C16H18ClNO3 [No. 2] / r2SCAN+rVV10 / hole mass (at 2° from a): 1.2 m_e / hole mass (at 4° from the normal to the ac plane): 32 m_e